Compound, Symmetry, Functional, Energy relative to the composition-weighted average of Cu2ZnSiS4 and Ag2ZnSiS4 in their I-4 forms [meV atom⁻¹]
CuAgZnSiS4, I-4, r²SCAN, 0.426